Simulation summary

| compound | space group | case | functional | remark | result |
|---|---|---|---|---|---|
| quartz (SiO2) | P3_221, #154 | C_O–C_Si complex, charge 0, C1 symmetry, local vibrational mode: the 2nd highest of 3 | RPBE at r2SCAN's lattice | its lab check passed, but had no case like this | harmonic wavenumber 1299 1/cm |
| clean Si(001)-2×1 | - | band of the antisymmetric Si-H stretch of SiH3 bonded to Ge (2 modes per cell) at the reacting site after the step SiH4(g) → SiH3* + H* (at neighbouring atoms of two dimers in one row (bare Si and bare Ge)), 2.4 nm² cell | PBEsol | the product may have lower forms | harmonic vibrational frequency (intensity-weighted average) 2161 1/cm |